First-principles data

## hydroxylated hexagonal La2O3(0001) (10.0 OH/nm²), surface O atom (bonded to 2 La, and to Ta of the adsorbate; 0.1 Å above the adsorbate-free surface's top heavy atom) beside the adsorbed product of the step O-H* + Ta(NMe2)5 → O-Ta(NMe2)4* + HNMe2, areal coverage of 0.83 per square nanometer
HSE06 ΔSCF on r²SCAN+rVV10 geometries results
remark: its lab check passed, but had no case like this; one of several forms of this termination; the surface is metastable, as it has a lower form; the product may have lower forms; a little less sure, as it converged slowly
O 1s binding energy (referenced to the vacuum level of the adsorbate-free surface, calibrated to one measured line): 532.81 eV

## F-terminated amorphous Al2O3 (7.2 F nm⁻²), surface O atom (bonded to 3 Al; 3.7 Å below the adsorbate-free surface's top heavy atom) beside intact adsorbed AlMe2(OiPr), areal coverage of 0.90 per square nanometer
PBEsol ΔSCF on r²SCAN+rVV10 geometries results
remark: its lab check passed, but had no case like this; one small patch, and a learned potential made the glass; the surface is metastable, as it has a lower form; a bond of the surface opens
O 1s binding energy (referenced to the vacuum level of the adsorbate-free surface, calibrated to one measured line): 537.51 eV
XPS chemical shift of O 1s from the substrate component: -0.23 eV

## a-SiO2/β-Ga2O3(001), mean line of the regular O atoms inside the amorphous SiO2 in a stack
r²SCAN ΔSCF on HSE06 geometries results
remark: one small model of the interface; includes this model's interface dipole
core-level O 1s binding energy (from the valence band maximum of β-Ga2O3, calibrated to one measured line): 529.65 eV

## Si0.5Ge0.5(100) with OH and H coadsorbed at the Si and Ge sites, respectively, of every dimer, on alternate sides of the row, surface O atom (bonded to Si; accepting an H bond from N; 0.1 Å above the adsorbate-free surface's top heavy atom) beside reacted Sn(NMe2)4 (turned into C8H26N4Sn (with H2 from the slab, on Ge)), areal coverage of 0.82 per square nanometer
r²SCAN ΔSCF on r²SCAN+rVV10 geometries results
remark: its lab check passed, but had no case like this; one random arrangement of the alloy; other products may be lower
O 1s binding energy (referenced to the vacuum level of the adsorbate-free surface, calibrated to one measured line): 533.16 eV

## C-type (bixbyite) In2O3(111) without adsorbates, O atom (bonded to H and C, and to In of the surface; donating an H bond to O) of intact adsorbed MeOH, areal coverage of 0.56 per square nanometer
r²SCAN ΔSCF on r²SCAN+rVV10 geometries results
O 1s binding energy (referenced to the vacuum level of the adsorbate-free surface, calibrated to one measured line): 538.26 eV
XPS chemical shift of O 1s from the substrate component: 3.32 eV
O 1s initial-state shift vs. the substrate line: 1.45 eV
ΔBE_final(O 1s) vs. substrate peak: 1.87 eV

## HfO2(001) (monoclinic, hydroxylated, bridging OH at 7.6 nm⁻²), surface O atom (bonded to 2 Hf, and to Si of the adsorbate; 0.1 Å below the adsorbate-free surface's top heavy atom) beside intact adsorbed SiCl4, areal coverage of 0.95 per square nanometer
HSE06 ΔSCF on r²SCAN+rVV10 geometries results
remark: its lab check passed, but had no case like this
O 1s binding energy (referenced to the vacuum level of the adsorbate-free surface, calibrated to one measured line): 536.56 eV
XPS chemical shift of O 1s from the substrate component: 1.25 eV

## TiN(001)/m-HfO2(010)/TiN(001) stack, O atom (bonded to 2 Hf at 2.00 to 2.09 Å and 1 Ti at 2.02 Å; 2.7 Å from the defect's centre; 2.0 Å into the monoclinic HfO2(010) from the electrode's outer plane) at an O vacancy (2.2 Å into the monoclinic HfO2(010) from the electrode's outer plane) in a stack
PBEsol ΔSCF on r²SCAN geometries results
remark: atoms' shifts narrowly missed their lab check; one small model of the interface; the stack has a lower, rebuilt form; the oxide's binding energies are probably too high
O 1s XPS peak position in binding energy (E_F = 0, calibrated to one measured peak): 530.73 eV

## α-cristobalite SiO2(101) surface with 4.9 single silanol groups per nm², O atom (in C5H5FeO3; bonded to 2 O) of the adsorbed product of the step O-Fe(C5H5)* + O3 → O-Fe(C5H5O3)* (earlier: FeCp2 binds at O-H and loses Cp as CpH), areal coverage of 0.61 per square nanometer
r²SCAN ΔSCF on r²SCAN+rVV10 geometries results
remark: its lab check passed, but had no case like this; the product may have lower forms; less sure, as electrons probably drifted into a level that the hole pulls down
O 1s binding energy (referenced to the vacuum level of the adsorbate-free surface, calibrated to one measured line): 540.22 eV
XPS chemical shift of O 1s from the substrate component: 2.24 eV
ΔBE_final(O 1s) vs. substrate peak: -0.50 eV